{"compound": "ZnHgSSe", "space_group": "R3m", "system": "+1% strain applied along the [0001] axis", "method": "HSE06@PBE", "computed band gap Eg [eV]": 1.18}
{"compound": "Mo2RuCuAl8", "space_group": "Pmm2", "system": "+2% biaxial strain in the (001) plane", "method": "r2SCAN", "a-axis lattice constant [angstrom]": 2.837, "unit cell dimension b [angstrom]": 4.463, "unit-cell parameter c [angstrom]": 17.32, "mass density [g/cm^3]": 4.335, "average nearest-neighbor distance ⟨dNN⟩ [angstrom]": 2.589, "min. Ru–1NN distance [angstrom]": 2.489}
{"compound": "BaVS3 (barium vanadium sulfide)", "space_group": "P6_3/mmc", "system": "shear strain of +4.5% between the [0001] and [1-100] directions", "method": "optB88-vdW", "net magnetic moment μ [μB per atom]": 0.14}
{"compound": "ScBi2SbSe2Te4", "system": "2D form", "method": "PBE", "remark": "doubtful", "electron affinity χ [eV]": 4.54}
{"compound": "Y2GaAlO6", "space_group": "P-6m2", "method": "PBEsol", "Debye temperature from elastic constants [K]": 573.8}
{"compound": "Ca2Rb2AsSb", "space_group": "P4mm", "system": "ε_biax = +1.5% in the (001) plane", "method": "HSE06@PBE", "computed Eg (direct) [eV]": 2.117}
{"compound": "In2GaAlSb4", "space_group": "P-4m2", "method": "MACE-MPA-0 (machine-learned potential)", "remark": "without LO-TO splitting", "highest-frequency Γ mode without LO–TO splitting [cm-1]": 282}
{"compound": "GeHf2C2Sn", "space_group": "Imm2", "method": "WC", "remark": "doubtful: it includes the strain energy of another functional's geometry", "heat of formation [eV/atom]": 0.10}